First-principles data

- CoCuTe4 [P21/c]: r²SCAN DOS near EF (about ±0.4 eV) 0.351 states/eV per atom
- Hf3CN2 [Immm]: PBEsol DOS near EF (about ±0.2 eV) 0.254 states/eV per atom
- FeNi4W3O16 [C2]: PBE+U magnetic moment per atom 0.50 μ_B/atom
- MnZn3SeTe3 [Amm2], at 4 GPa: HSE06 magnetic moment per atom 0.62 μ_B/atom